Computed values

With ωB97M-V/SMD//B3LYP-D4, we obtain for the second intermediate in the aqueous cleavage of the Ga-O bond of [Ga(OH)3-OSi(OH)3]⁻ (a cluster model of a silicate of Ga) by HF with H3O⁺ (3 further explicit waters, etchant at 1 mol/L, its parts already together, a path on which the metal first binds the new group; at this point: with the bond whole and a new group other than water on the metal) a Ga-O WBO (bond to leaving group) of 0.37, an IAO-derived charge of the gallium center of 1.38 e, a leaving-oxygen IAO charge of -0.86 e and a Wiberg bond index (WBI) for the new Ga-F bond of 0.53.
Calculations on the first intermediate in the aqueous cleavage of the Ga-O bond of Ga(OH)2(H2O)-OZn(OH)(H2O)2 (a cluster model of an oxide of In, Ga, Zn or Sn, such as IGZO or ITO) by oxalic acid (3 further explicit waters, etchant at 1 mol/L, a path on which the metal first binds the new group; at this point: with the bond whole and a new group other than water on the metal) with ωB97M-V/SMD//B3LYP-D4 yield a Ga-O WBO (bond to leaving group) of 0.59, an IAO-derived charge of the gallium center of 1.37 e and a leaving-oxygen IAO charge of -0.98 e.
Calculations on the second transition state in the aqueous cleavage of the Ga-O bond of Ga(OH)2(H2O)-OSi(OH)3 (a cluster model of a silicate of Ga) by HF with H3O⁺ (3 further explicit waters, etchant at 1 mol/L, its parts already together, a path on which the metal first binds the new group; at this point: H transfer) with ωB97M-V/SMD//B3LYP-D4 yield a Ga-O WBO (bond to leaving group) of 0.41, an IAO-derived charge of the gallium center of 1.40 e and a leaving-oxygen IAO charge of -0.94 e.